Simulation summary

Task: estimate the PBEsol+DMFT result for Fe4Co3Pt (space group I4/mmm).
Answer: calculated electronic band gap 0.00 eV

Q: What does DD-RSH-CAM give for ZrMo2S8 (space group P-3m1)?
A: The calculated electronic band gap is 0.99 eV.

Q: What does BLYP give for alpha-NiMoO4 (space group C2/m) (+0.8% biaxial strain in the (100) plane)?
A: The calculated electronic band gap is 1.20 eV.
In the lab, unstrained NiMoO4 (C2/m) shows an optical gap of 2.81 eV (powder, UV-Vis diffuse reflectance).

Q: What does HISS give for LaMnSbO6 (space group P312) (+1% biaxial strain in the (0001) plane)?
A: The calculated electronic band gap is 4.71 eV.

Task: estimate the rMS-RPBEl result for Mo12Al3Ir (space group Fm-3) (on the lattice of Mo12Co3Ir).
Answer: calculated electronic band gap 0.00 eV

Task: estimate the HSE06 hybrid DFT result for CdF2 (space group Pnma) (+2% biaxial strain in the (010) plane).
Answer: calculated electronic band gap 4.90 eV
Experiment gives unstrained CdF2 (Fm-3m) a band gap of 8.0 eV (approximate value).

Q: What does HSE06 hybrid DFT give for ordered In0.5Ga0.25Al0.25N (space group Imm2)?
A: The calculated electronic band gap is 1.42 eV.

Q: What does rSCAN give for YScO4 (space group Cm) (+1% biaxial strain in the (001) plane, other dimensions held)?
A: The calculated electronic band gap is 3.98 eV.